Calculated properties

At the r2SCAN+rVV10 level, RbLiHgS₂ (rubidium lithium mercury sulfide) (I-4m2, tetragonal) shows a field gradient Vzz (Hg) of 3.83 ×10²¹ V/m², a field gradient's asymmetry (Hg) of 0.00, a quadrupole coupling size (Hg) of 35.8 MHz and a highest NQR line (Hg) of 17.9 MHz.
At the r2SCAN level, intermetallic ScRhPtAu (Pmmm, orthorhombic) shows a field gradient Vzz (Pt) of -10.8 ×10²¹ V/m², a field gradient's asymmetry (Pt) of 0.31, a field gradient Vzz (Au) of -10.0 ×10²¹ V/m², a field gradient's asymmetry (Au) of 0.07, a quadrupole coupling size (Au) of 132 MHz and a highest NQR line (Au) of 66.3 MHz.
According to r2SCAN, SrCa₃IrO₆ (strontium calcium iridium oxide) (C2, monoclinic) has a field gradient Vzz (Ir) of -29.8 ×10²¹ V/m² and a field gradient's asymmetry (Ir) of 0.80.
According to r2SCAN+rVV10, Ag₃AuTe₂ (silver gold telluride) (P-1, triclinic) has a field gradient Vzz (Au) of -25.1 ×10²¹ V/m², a field gradient's asymmetry (Au) of 0.51, a quadrupole coupling size (Au) of 332 MHz and a highest NQR line (Au) of 173 MHz.
According to r2SCAN+rVV10, La₃AuSnSe₇ (lanthanum gold tin selenide) (P6₃, hexagonal) has a field gradient Vzz (Au) of 36.1 ×10²¹ V/m² and a field gradient's asymmetry (Au) of 0.00.
At the r2SCAN level, intermetallic Y₅Fe (C2/m, monoclinic) shows a field gradient Vzz (Fe) of -3.42 ×10²¹ V/m² and a field gradient's asymmetry (Fe) of 0.96.
At the r2SCAN level, intermetallic La₃MgIn (C2/m, monoclinic) shows a field gradient Vzz (Mg) of -0.35 ×10²¹ V/m², a field gradient's asymmetry (Mg) of 0.70, a quadrupole coupling size (Mg) of 1.70 MHz, a highest NQR line (Mg) of 0.472 MHz, a field gradient Vzz (In) of 12.6 ×10²¹ V/m² and a field gradient's asymmetry (In) of 0.48.
At the r2SCAN+U level, MnCr₂IrO₈ (manganese chromium iridium oxide) (Cmmm, orthorhombic) shows a field gradient Vzz (Mn) of 3.10 ×10²¹ V/m².
At the r2SCAN+rVV10 level, Cs₆AgAu₂I₃ (cesium silver gold iodide) (C2/m, monoclinic) shows a field gradient Vzz (Au) of -0.48 ×10²¹ V/m², a field gradient's asymmetry (Au) of 0.03, a quadrupole coupling size (Au) of 6.31 MHz and a highest NQR line (Au) of 3.16 MHz.
According to r2SCAN+rVV10, HgIn₄Te₃ (mercury indium telluride) (Pmn2₁, orthorhombic) has a field gradient Vzz (Hg) of 5.67 ×10²¹ V/m², a field gradient's asymmetry (Hg) of 0.11, a quadrupole coupling size (Hg) of 53.1 MHz and a highest NQR line (Hg) of 26.6 MHz.
At the r2SCAN level, ordered Ta₀.₅Nb₂.₅Ir (P-4m2, tetragonal) shows a field gradient Vzz (Ir) of -2.05 ×10²¹ V/m² and a field gradient's asymmetry (Ir) of 0.49.
At the r2SCAN+rVV10 level, K6OCl3 (R-3c) shows a field gradient Vzz (K) of -3.67 ×10²¹ V/m², a field gradient's asymmetry (K) of 0.13, a quadrupole coupling size (K) of 5.34 MHz, a highest NQR line (K) of 2.68 MHz, a field gradient Vzz (O) of 0.38 ×10²¹ V/m² and a field gradient's asymmetry (O) of 0.00.